{"formula": "CoTiSr2O6", "sg": "#123", "case": "ε_[001] = +1.5%, uniaxial", "xc": "DFT (PBEsol)", "DOS near EF (about ±0.2 eV) [states/eV per atom]": 0.458, "DOS spin polarization near EF [%]": -88.44, "axial stress under uniaxial loading (tensile positive) [GPa]": 3.037}